DFT results

We ran DFT-r2SCAN on the (023) surface of Zr4CoN2 in Cmcm and found that its work function is 3.62 eV.
When SrIn2As2 in R-3m is calculated with DFT-r2SCAN, the net moment is 0.00 μB per atom.